Calculated properties

Q: What does r2SCAN meta-GGA give for the (001) surface of LaCoO3 (Pnma) (5.4 Å film)?
A: The mean distance to the nearest neighbour is 1.942 Å, the distance between the film's outermost nuclei is 4.696 Å and the shortest distance between two atoms is 1.820 Å.